Simulation summary

formula  symmetry  case  functional  remark  result
ScNi  Pm-3m  averaged over orientations, single crystal with fully diffuse surfaces  RPBE + a Boltzmann size-effect model  not checked against measurements; its bulk resistivity comes from a calculation that missed its lab check  resistivity at 295 K for a film thickness of 5 nm 16.0 uOhm cm; resistivity at 295 K for a film thickness of 10 nm 12.1 uOhm cm; resistivity at 295 K for a film thickness of 20 nm 10.2 uOhm cm; resistivity at 295 K for a film thickness of 50 nm 9.06 uOhm cm
A15 Mo3Sn  -  monocrystalline, zero surface specularity, mean over crystallographic orientations  r2SCAN+SOC + a Boltzmann size-effect model  not checked against measurements; its bulk resistivity comes from a calculation that missed its lab check  resistivity at 295 K for a film thickness of 5 nm 27.6 uOhm cm; resistivity at 295 K for a film thickness of 10 nm 22.7 uOhm cm; resistivity at 295 K for a film thickness of 20 nm 20.3 uOhm cm; resistivity at 295 K for a film thickness of 50 nm 19.0 uOhm cm
D023 Al3Zr  -  (110) surface on top, [1-10] current flow, single-crystal, purely diffuse surfaces, Strukturbericht D0_23  r2SCAN + a Boltzmann size-effect model  not checked against measurements; its bulk resistivity comes from a calculation that missed its lab check  resistivity at 295 K for a film thickness of 5 nm 20.9 uOhm cm; resistivity at 295 K for a film thickness of 10 nm 15.5 uOhm cm; resistivity at 295 K for a film thickness of 20 nm 12.2 uOhm cm
η2-CuAl  -  (001)-oriented single crystal, current direction [010], completely diffuse boundary scattering at the surfaces  r2SCAN + a Boltzmann size-effect model  not checked against measurements; its bulk resistivity comes from a calculation that missed its lab check  resistivity at 295 K for a film thickness of 5 nm 12.6 uOhm cm; resistivity at 295 K for a film thickness of 10 nm 8.65 uOhm cm; resistivity at 295 K for a film thickness of 20 nm 6.42 uOhm cm
LuPd2Si2  I4/mmm, No. 139  monocrystalline, zero surface specularity, mean over crystallographic orientations  RPBE + a Boltzmann size-effect model  not checked against measurements; its bulk resistivity comes from a calculation that missed its lab check  resistivity at 295 K for a film thickness of 5 nm 32.1 uOhm cm; resistivity at 295 K for a film thickness of 10 nm 25.7 uOhm cm; resistivity at 295 K for a film thickness of 20 nm 22.4 uOhm cm; resistivity at 295 K for a film thickness of 50 nm 20.5 uOhm cm
SrCu2Ga  R-3m, No. 166  (11-20)-oriented single crystal, current direction [1-10-1], completely diffuse boundary scattering at the surfaces  r2SCAN + a Boltzmann size-effect model  not checked against measurements; its bulk resistivity comes from a calculation that missed its lab check  resistivity at 295 K for a film thickness of 5 nm 138 uOhm cm; resistivity at 295 K for a film thickness of 10 nm 104 uOhm cm; resistivity at 295 K for a film thickness of 20 nm 85.5 uOhm cm
Nb3Be2  P4/mbm, No. 127  (001)-oriented single crystal, current direction [100], completely diffuse boundary scattering at the surfaces  r2SCAN + a Boltzmann size-effect model  not checked against measurements; its bulk resistivity comes from a calculation that missed its lab check  resistivity at 295 K for a film thickness of 5 nm 58.9 uOhm cm; resistivity at 295 K for a film thickness of 10 nm 53.2 uOhm cm; resistivity at 295 K for a film thickness of 20 nm 50.5 uOhm cm
ThCr2Si2-type ScCo2Si2  -  monocrystalline, zero surface specularity, mean over crystallographic orientations  RPBE + a Boltzmann size-effect model  not checked against measurements; its bulk resistivity comes from a calculation that missed its lab check  resistivity at 295 K for a film thickness of 5 nm 35.4 uOhm cm; resistivity at 295 K for a film thickness of 10 nm 27.6 uOhm cm; resistivity at 295 K for a film thickness of 20 nm 23.5 uOhm cm; resistivity at 295 K for a film thickness of 50 nm 21.1 uOhm cm
Ni3Sn  P63/mmc, No. 194  monocrystalline, zero surface specularity, mean over crystallographic orientations  RPBE + a Boltzmann size-effect model  not checked against measurements; its bulk resistivity comes from a calculation that missed its lab check  resistivity at 295 K for a film thickness of 5 nm 32.8 uOhm cm; resistivity at 295 K for a film thickness of 10 nm 24.6 uOhm cm; resistivity at 295 K for a film thickness of 20 nm 20.1 uOhm cm; resistivity at 295 K for a film thickness of 50 nm 17.4 uOhm cm
NiZnSb  F-43m, No. 216  monocrystalline, zero surface specularity, mean over crystallographic orientations  PBEsol + a Boltzmann size-effect model  not checked against measurements; its bulk resistivity comes from a calculation that missed its lab check  resistivity at 295 K for a film thickness of 5 nm 16.8 uOhm cm; resistivity at 295 K for a film thickness of 10 nm 12.3 uOhm cm; resistivity at 295 K for a film thickness of 20 nm 9.94 uOhm cm; resistivity at 295 K for a film thickness of 50 nm 8.48 uOhm cm
Al4Ca  I4/mmm  averaged over orientations, single crystal with fully diffuse surfaces  PBEsol + a Boltzmann size-effect model  not checked against measurements; its bulk resistivity comes from a calculation that missed its lab check  resistivity at 295 K for a film thickness of 5 nm 44.8 uOhm cm; resistivity at 295 K for a film thickness of 10 nm 35.1 uOhm cm; resistivity at 295 K for a film thickness of 20 nm 30.0 uOhm cm; resistivity at 295 K for a film thickness of 50 nm 27.1 uOhm cm
Mg2Ni3P  R-3m, No. 166  (10-10)-oriented single crystal, current direction [-12-10], completely diffuse boundary scattering at the surfaces  r2SCAN + a Boltzmann size-effect model  not checked against measurements; its bulk resistivity comes from a calculation that missed its lab check  resistivity at 295 K for a film thickness of 5 nm 42.0 uOhm cm; resistivity at 295 K for a film thickness of 10 nm 33.5 uOhm cm; resistivity at 295 K for a film thickness of 20 nm 29.2 uOhm cm
CsCl-type LiPb  -  (111)-oriented single crystal, current direction [10-1], completely diffuse boundary scattering at the surfaces  PBEsol + a Boltzmann size-effect model  not checked against measurements; its bulk resistivity comes from a calculation that missed its lab check; the phonons aren't converged; the lattice has imaginary phonons at 295 K in one or more functionals  resistivity at 295 K for a film thickness of 5 nm 25.7 uOhm cm; resistivity at 295 K for a film thickness of 10 nm 18.6 uOhm cm; resistivity at 295 K for a film thickness of 20 nm 15.3 uOhm cm
LuPdAl  P-62m  (11-20) top surface, current along [0001], single crystal with fully diffuse surfaces  PBEsol + a Boltzmann size-effect model  not checked against measurements; its bulk resistivity comes from a calculation that missed its lab check; the lattice has imaginary phonons at 295 K in one or more functionals  resistivity at 295 K for a film thickness of 5 nm 19.7 uOhm cm; resistivity at 295 K for a film thickness of 10 nm 18.2 uOhm cm; resistivity at 295 K for a film thickness of 20 nm 17.3 uOhm cm
D022 Al3Ti  -  D0_22 structure, (111) single crystal, in-plane transport perpendicular to [1-10], fully diffuse surface scattering (p = 0)  r2SCAN + a Boltzmann size-effect model  not checked against measurements; its bulk resistivity comes from a calculation that missed its lab check  resistivity at 295 K for a film thickness of 5 nm 23.8 uOhm cm; resistivity at 295 K for a film thickness of 10 nm 17.2 uOhm cm; resistivity at 295 K for a film thickness of 20 nm 13.6 uOhm cm
Pd2Si  P-62m, No. 189  monocrystalline, zero surface specularity, mean over crystallographic orientations  r2SCAN+SOC + a Boltzmann size-effect model  not checked against measurements; its bulk resistivity comes from a calculation that missed its lab check; the phonons aren't converged  resistivity at 295 K for a film thickness of 5 nm 41.9 uOhm cm; resistivity at 295 K for a film thickness of 10 nm 32.6 uOhm cm; resistivity at 295 K for a film thickness of 20 nm 27.7 uOhm cm; resistivity at 295 K for a film thickness of 50 nm 24.8 uOhm cm
Heusler LiAg2In  -  (111)-oriented single crystal, current direction [10-1], completely diffuse boundary scattering at the surfaces  r2SCAN + a Boltzmann size-effect model  not checked against measurements; its bulk resistivity comes from a calculation that missed its lab check  resistivity at 295 K for a film thickness of 5 nm 17.0 uOhm cm; resistivity at 295 K for a film thickness of 10 nm 12.2 uOhm cm; resistivity at 295 K for a film thickness of 20 nm 9.62 uOhm cm
CaCu5-type YCu5  P6/mmm  (10-10) top surface, current in that plane and perpendicular to [0001], single crystal with fully diffuse surfaces  r2SCAN + a Boltzmann size-effect model  not checked against measurements; its bulk resistivity comes from a calculation that missed its lab check  resistivity at 295 K for a film thickness of 5 nm 19.3 uOhm cm; resistivity at 295 K for a film thickness of 10 nm 16.2 uOhm cm; resistivity at 295 K for a film thickness of 20 nm 14.2 uOhm cm
SrPt3Al2  P6/mmm, No. 191  (11-20) single crystal, in-plane transport perpendicular to [0001], fully diffuse surface scattering (p = 0)  PBEsol + a Boltzmann size-effect model  not checked against measurements; its bulk resistivity comes from a calculation that missed its lab check; the lattice has imaginary phonons at 295 K in one or more functionals  resistivity at 295 K for a film thickness of 5 nm 66.5 uOhm cm; resistivity at 295 K for a film thickness of 10 nm 47.1 uOhm cm; resistivity at 295 K for a film thickness of 20 nm 36.5 uOhm cm
CrB-type VB  Cmcm  (001) top surface, current along [100], single crystal with fully diffuse surfaces  r2SCAN + a Boltzmann size-effect model  not checked against measurements; its bulk resistivity comes from a calculation that missed its lab check  resistivity at 295 K for a film thickness of 5 nm 32.6 uOhm cm; resistivity at 295 K for a film thickness of 10 nm 23.7 uOhm cm; resistivity at 295 K for a film thickness of 20 nm 18.6 uOhm cm
ScGe2  Cmcm, No. 63  (011)-oriented single crystal, current direction [100], completely diffuse boundary scattering at the surfaces  r2SCAN + a Boltzmann size-effect model  not checked against measurements; its bulk resistivity comes from a calculation that missed its lab check  resistivity at 295 K for a film thickness of 5 nm 38.8 uOhm cm; resistivity at 295 K for a film thickness of 10 nm 28.9 uOhm cm; resistivity at 295 K for a film thickness of 20 nm 23.8 uOhm cm
Pd5ZnP  P4/mmm, No. 123  monocrystalline, zero surface specularity, mean over crystallographic orientations  r2SCAN+SOC + a Boltzmann size-effect model  not checked against measurements; its bulk resistivity comes from a calculation that missed its lab check  resistivity at 295 K for a film thickness of 5 nm 27.9 uOhm cm; resistivity at 295 K for a film thickness of 10 nm 20.4 uOhm cm; resistivity at 295 K for a film thickness of 20 nm 16.4 uOhm cm; resistivity at 295 K for a film thickness of 50 nm 13.9 uOhm cm
Ta3Be2  P4/mbm, No. 127  (001) single crystal, in-plane transport perpendicular to [100], fully diffuse surface scattering (p = 0)  r2SCAN + a Boltzmann size-effect model  not checked against measurements; its bulk resistivity comes from a calculation that missed its lab check; the phonons aren't converged  resistivity at 295 K for a film thickness of 5 nm 50.6 uOhm cm; resistivity at 295 K for a film thickness of 10 nm 44.3 uOhm cm; resistivity at 295 K for a film thickness of 20 nm 41.2 uOhm cm
B2 AuZn  Pm-3m  (110) top surface, current along [001], single crystal with fully diffuse surfaces  r2SCAN + a Boltzmann size-effect model  not checked against measurements; its bulk resistivity comes from a calculation that missed its lab check; the phonons aren't converged; the lattice has imaginary phonons at 295 K in one or more functionals  resistivity at 295 K for a film thickness of 5 nm 17.4 uOhm cm; resistivity at 295 K for a film thickness of 10 nm 14.3 uOhm cm; resistivity at 295 K for a film thickness of 20 nm 12.5 uOhm cm
Cu2ScAl  Fm-3m, No. 225  monocrystalline, zero surface specularity, mean over crystallographic orientations  r2SCAN + a Boltzmann size-effect model  not checked against measurements; its bulk resistivity comes from a calculation that missed its lab check  resistivity at 295 K for a film thickness of 5 nm 26.3 uOhm cm; resistivity at 295 K for a film thickness of 10 nm 19.8 uOhm cm; resistivity at 295 K for a film thickness of 20 nm 16.4 uOhm cm; resistivity at 295 K for a film thickness of 50 nm 14.4 uOhm cm
Ni5Al3  Cmmm  (110) top surface, current along [001], single crystal with fully diffuse surfaces, with the a axis shorter than b  r2SCAN + a Boltzmann size-effect model  not checked against measurements; its bulk resistivity comes from a calculation that missed its lab check  resistivity at 295 K for a film thickness of 5 nm 21.2 uOhm cm; resistivity at 295 K for a film thickness of 10 nm 16.2 uOhm cm; resistivity at 295 K for a film thickness of 20 nm 13.5 uOhm cm
L10 PdZn  P4/mmm, No. 123  (110)-oriented single crystal, current direction [001], completely diffuse boundary scattering at the surfaces  r2SCAN + a Boltzmann size-effect model  not checked against measurements; its bulk resistivity comes from a calculation that missed its lab check  resistivity at 295 K for a film thickness of 5 nm 6.72 uOhm cm; resistivity at 295 K for a film thickness of 10 nm 5.12 uOhm cm; resistivity at 295 K for a film thickness of 20 nm 4.09 uOhm cm
TiSi2-type TiGe2  -  (011) surface on top, current in-plane and orthogonal to [100], single-crystal, purely diffuse surfaces, axes labelled a shortest, c longest  r2SCAN + a Boltzmann size-effect model  not checked against measurements; its bulk resistivity comes from a calculation that missed its lab check  resistivity at 295 K for a film thickness of 5 nm 34.4 uOhm cm; resistivity at 295 K for a film thickness of 10 nm 24.6 uOhm cm; resistivity at 295 K for a film thickness of 20 nm 19.2 uOhm cm
LiAg2Ge  Fm-3m, No. 225  (110) single crystal, in-plane transport perpendicular to [1-10], fully diffuse surface scattering (p = 0)  r2SCAN + a Boltzmann size-effect model  not checked against measurements; its bulk resistivity comes from a calculation that missed its lab check; the phonons aren't converged  resistivity at 295 K for a film thickness of 5 nm 24.4 uOhm cm; resistivity at 295 K for a film thickness of 10 nm 19.0 uOhm cm; resistivity at 295 K for a film thickness of 20 nm 16.1 uOhm cm
CaAg  Cmcm, No. 63  monocrystalline, zero surface specularity, mean over crystallographic orientations  PBEsol + a Boltzmann size-effect model  not checked against measurements; its bulk resistivity comes from a calculation that missed its lab check  resistivity at 295 K for a film thickness of 5 nm 25.9 uOhm cm; resistivity at 295 K for a film thickness of 10 nm 18.9 uOhm cm; resistivity at 295 K for a film thickness of 20 nm 15.0 uOhm cm; resistivity at 295 K for a film thickness of 50 nm 12.6 uOhm cm
C49 HfSi2  -  monocrystalline, zero surface specularity, mean over crystallographic orientations  r2SCAN+SOC + a Boltzmann size-effect model  not checked against measurements; its bulk resistivity comes from a calculation that missed its lab check  resistivity at 295 K for a film thickness of 5 nm 49.0 uOhm cm; resistivity at 295 K for a film thickness of 10 nm 36.4 uOhm cm; resistivity at 295 K for a film thickness of 20 nm 29.4 uOhm cm; resistivity at 295 K for a film thickness of 50 nm 25.1 uOhm cm
D019 MoRh3  P63/mmc, No. 194  (0001)-oriented single crystal, current direction [11-20], completely diffuse boundary scattering at the surfaces  r2SCAN + a Boltzmann size-effect model  not checked against measurements; its bulk resistivity comes from a calculation that missed its lab check  resistivity at 295 K for a film thickness of 5 nm 27.7 uOhm cm; resistivity at 295 K for a film thickness of 10 nm 23.9 uOhm cm; resistivity at 295 K for a film thickness of 20 nm 21.8 uOhm cm